Computed values

PBEsol run on LiFeBr2I2 (space group C2), +1.5% biaxial strain in the (001) plane, other dimensions held (remark: doubtful) finished: directionally averaged hole effective mass (harmonic mean) = 1.655 m_e